DFT results

We ran PBE+U on Cr2 In1 Mn3 O9 in P63cm, No. 185 and found that its unit-cell edge length a is 5.825 angstrom and its length of lattice vector c is 11.52 angstrom. We ran MS2 on a sheet of GeC (+0.8% uniaxial strain along a shortest lattice vector) and found that its computed Eg^dir is 2.276 eV. We ran LAK on MgCuPCl in Pmm2 (+0.75% uniaxial strain along [100]) and found that its average DOS within approximately ±0.2 eV of the Fermi level is 0.226 states/eV per atom and its average electron speed at the Fermi level is 4.870 10⁵ m/s. When S1 Sn1 in Pnma, No. 62 (ε_[001] = -2%, uniaxial) is calculated with DFT-PBEsol (remark: without LO-TO splitting), the ω_max(Γ) is 275 1/cm. We ran DFT-r2SCAN on γ-HMnO2 in P21/c (at 16 GPa) and found that its maximum site-projected spin moment is 3.610 μ_B. We ran PBE+D3(BJ) on Cd1 Mg1 Te4 Zn2 in Pmm2, No. 25 (ε_[010] = +3%, uniaxial) and found that its strain energy Es is 3.832 meV/atom and its uniaxial stress (+ tensile, − compressive) is 1.224 GPa. When O4 P4 Se1 Te1 in C2/m, No. 12 is calculated with MACE-MPA-0 (machine-learned potential) (remark: doubtful: it includes the strain energy of another functional's geometry), the formation enthalpy is -0.69 eV atom⁻¹. We ran PET-OMat-S (machine-learned potential) on ordered SnS0.5Se0.5 in R-3m, No. 166 and found that its average volume per atom is 26.4 Å3/atom.